α-cristobalite SiO2(101) surface with 4.9 single silanol groups per nm², surface O atom (bonded to H and Si, and to Mo of the adsorbate; 0.3 Å below the adsorbate-free surface's top heavy atom) beside the adsorbed product of the step O-MoOCl3* + H → O-MoOCl2* + HCl (earlier: MoOCl4 binds at O-H and loses Cl as HCl), adsorbate coverage of 0.61 per nm²; r²SCAN ΔSCF on r²SCAN+rVV10 geometries (remark: its lab check passed, but had no case like this; the product may have lower forms); core-level O 1s binding energy (from the vacuum level of the adsorbate-free surface, calibrated to one measured line) 539.36 eV; core-level O 1s binding-energy shift (relative to the substrate's own line) 1.38 eV; initial-state part of the O 1s shift (relative to the substrate's own line) 1.32 eV; final-state (screening) part of the O 1s shift (relative to the substrate's own line) 0.06 eV